DFT results

| Crystal | Space group | System | Theory | Remark | Result |
|---|---|---|---|---|---|
| Al1 N2 Sc1 | R-3m, no. 166 | ε_biax = +3% in the (0001) plane, all other strains zero | mBJ | - | calculated smallest direct gap 2.508 eV |
| C3 Pb7 | Imm2, no. 44 | - | HSE06 | - | density of states within about 0.2 eV of the Fermi level 0.299 states/eV per atom |
| ottemannite Sn2S3 | Pnma, no. 62 | - | LDA | - | calculated smallest direct gap 0.368 eV |
| C4 Hf1 Nb2 Ta1 | P3m1, no. 156 | - | PET-OMat-S (machine-learned potential) | - | formation energy -0.21 eV/atom |
| ε-Ti2N | P42/mnm | +1.5% uniaxial strain along [110], other dimensions held | HSE06 | - | calculated band gap 0.00 eV |
| Mo1 Ta7 | Cmmm, no. 65 | - | EAM (force field) | - | lowest optical phonon at the zone centre (negative if imaginary) 84.01 cm⁻¹ |
| Cs1 F6 Os1 | R-3m, no. 166 | - | MACE-MPA-0+D3(BJ) (machine-learned potential) | without LO-TO splitting | highest zone-center phonon frequency 644 cm-1 |
| Pb1 Sn1 Te3 Zn1 | Imm2, no. 44 | at the lattice parameters of PbCdSnTe3 | r2SCAN | - | lowest optical phonon at the zone centre (negative if imaginary) -101.9 cm⁻¹ |
| B2 P1 Sb1 | R3m, no. 160 | +1.5% isotropic strain within the (0001) plane | HSE06 | - | calculated band gap 1.08 eV |
| As3 Ga2 In4 Sb3 | P3m1, no. 156 | [1-100] axis strained uniaxially by -0.5% | r2SCAN | without LO-TO splitting | highest zone-center phonon frequency 246 cm-1 |
| Ag1 Cu1 S4 Tl2 | I-42m, no. 121 | +2.4% isotropic strain within the (001) plane | PBEsol | - | energy relative to the unstrained cell 3.912 meV/atom; mean in-plane stress, positive in tension 1.100 GPa |
| BaZnGa2Al | I-4m2 | - | PET-MAD-S 1.6 (machine-learned potential) | - | lowest optical phonon at the zone centre (negative if imaginary) 63.55 cm⁻¹ |